Simulation summary

[r2SCAN] Sr2Si3 (Cmcm): Si–Si nearest-neighbor distance = 2.34 Å, nearest-neighbour Sr–Si distance = 3.23 Å
[r2SCAN] CaMgPd2Si2 (P-3m1): nearest-neighbour Pd–Si distance = 2.46 Å, nearest-neighbour Mg–Pd distance = 2.74 Å, nearest-neighbour Ca–Si distance = 3.20 Å